First-principles data

Experiment gives Hg5In2Te8 (F-43m) a band gap of 0.7 eV (298 K). HSE06 predicts that tetragonal Hg5In2Te8 in I-4m2 has a calculated minimum vertical gap between the valence and conduction bands of 0.83 eV.